Calculated properties

compound & system & theory & remark & +1/0 trap level above the valence band edge of amorphous InGaZn$_4$O$_7$ [eV] & thermodynamic transition level (+1/0), energy below the conduction band minimum of amorphous InGaZn$_4$O$_7$ [eV] & +1/0 trap level above the valence band edge of amorphous HfO$_2$ [eV] & thermodynamic transition level (+1/0), energy below the conduction band minimum of amorphous HfO$_2$ [eV] \\
\hline
interstitial O near the interface of amorphous HfO2 on amorphous InGaZn4O7 & 2.4 Å into the amorphous HfO2 from interface 1, bonded to 3 Hf + 1 O at charge +2, bonded to 4 Hf at charge -2 & HSE06 & one site in one model; a metastable level; the glass itself may hold the carrier; the defect moves or rebonds away from this site; its depth differs with its charge; this method missed its lab check & 0.48 & 1.99 & 0.30 & 5.26 \\